Calculated properties

Task: estimate the r2SCAN result for monoclinic ordered Sc₄CNSe₀.₅S₁.₅ [C2/m, No. 12].
Answer: electronic density of states near the Fermi level (within about 0.4 eV) 0.260 states/eV per atom and ΔH_mix relative to Sc₄CNSe₂ (P2/m) and Sc₄CNS₂ (P2/m) 6.960 meV/atom

Task: estimate the r2SCAN result for Vac_Cu× in rhombohedral Cu₃IrMg₂ [R3̄m, No. 166] (calculated in a cell of 24 atoms).
Answer: electronic density of states near the Fermi level (within about 0.4 eV) 0.426 states/eV per atom